Calculated properties

Compound	Space group	Functional	Remark	Result	lab value
Mn3P2	Cmcm	r2SCAN+rVV10	-	density 5.45 g/cm³; cohesive energy 3.98 eV/atom; states at Fermi level 0.254 per eV per atom	Mn3P2 (phase not stated): density = 5.12 g/cm³ (291 K)
silver manganese gallium telluride (AgMn2GaTe4)	#5	r2SCAN+rVV10	-	net moment 0.00 μB/atom	-
CdIn2GeAs4	I-42m	r2SCAN+rVV10	-	shear modulus 30 GPa; Young's modulus 77 GPa	-
rubidium palladium chromium telluride (Rb2PdCr2Te4)	#69	HSEsol	-	computed band gap 1.28 eV	-
YIn3N4	P-3m1	r²SCAN	-	volume 15.5 Å³/atom	-
PdCu	Cmcm	r²SCAN	-	net moment 0.00 μB/atom	-
Ti2OSe2	#11	r2SCAN+rVV10	-	energy of formation -1.91 eV/atom	-
Mn2CoZn intermetallic	#99	r²SCAN	the magnetic order is undecided	net moment 0.25 μB/atom	-